{"compound": "LuPtGa", "space_group": "Pnma", "method": "r²SCAN", "field gradient Vzz (Pt) [×10²¹ V/m²]": 29.6, "field gradient's asymmetry (Pt)": 0.35}
{"compound": "YNiPtGa", "space_group": "P63mc", "method": "r²SCAN", "field gradient Vzz (Pt) [×10²¹ V/m²]": 7.56, "field gradient's asymmetry (Pt)": 0.00}
{"compound": "CsAg₂IrCl₈", "space_group": "P-1", "method": "r2SCAN+rVV10", "field gradient Vzz (Ag) [×10²¹ V/m²]": 1.11, "field gradient's asymmetry (Ag)": 0.98}
{"compound": "BaCoIrO₆", "space_group": "P312", "method": "r2SCAN+U", "field gradient Vzz (Ir) [×10²¹ V/m²]": -41.1, "field gradient's asymmetry (Ir)": 0.06, "quadrupole coupling size (Ir) [MHz]": 810, "highest NQR line (Ir) [MHz]": 405}
{"compound": "SrAuF₄", "space_group": "I4/mcm", "method": "r²SCAN", "field gradient Vzz (Au) [×10²¹ V/m²]": -2.41, "field gradient's asymmetry (Au)": 0.48}
{"compound": "YIrO4", "space_group": "P21/c", "method": "r²SCAN", "field gradient Vzz (Ir) [×10²¹ V/m²]": 20.8, "field gradient's asymmetry (Ir)": 0.63, "quadrupole coupling size (Ir) [MHz]": 411, "highest NQR line (Ir) [MHz]": 219}
{"compound": "CsK₃U₂Te₆", "space_group": "C2/m", "method": "r2SCAN+rVV10", "field gradient Vzz (Cs) [×10²¹ V/m²]": -8.24, "field gradient's asymmetry (Cs)": 0.50, "quadrupole coupling size (Cs) [MHz]": 0.683, "highest NQR line (Cs) [MHz]": 0.143}
{"compound": "Sc₄IrPd₂Sn", "space_group": "R-3m", "method": "r²SCAN", "field gradient Vzz (Ir) [×10²¹ V/m²]": 7.73, "field gradient's asymmetry (Ir)": 0.00, "quadrupole coupling size (Ir) [MHz]": 152, "highest NQR line (Ir) [MHz]": 76.2}